Simulation summary

With DFT-LDA, we obtain for ScSbO4 [#14] (remark: doubtful: it includes the strain energy of another functional's geometry) a formation energy of -2.70 eV atom⁻¹.